Task: estimate the r2SCAN+U result for wurtzite CoO (P6<sub>3</sub>mc).
Answer: bulk modulus 144 GPa
In experiments on CoO (halite, Fm-3m), the bulk modulus is 191 GPa (298 K, isothermal).